Simulation summary

V_O in a-In-Ga-Zn-O (In:Ga:Zn = 2:1:2) | DD-PBE0 + transition-state theory with r2SCAN prefactors (remark: a learned potential made the glass; not checked against measurements) | standard deviation over samples of the activation energy of the defect's diffusivity at charge +2, 100 to 400 °C 0.10 eV
hydrogen interstitial in melt-quenched amorphous InGaZnO4 (3 K/ps) | HSE06 (relaxed in HSE06) + transition-state theory with r2SCAN prefactors (remark: a learned potential made the glass; the activation energy is too high, to judge by measurements) | standard deviation over samples of the activation energy of the defect's diffusivity at charge +1, 100 to 400 °C 0.14 eV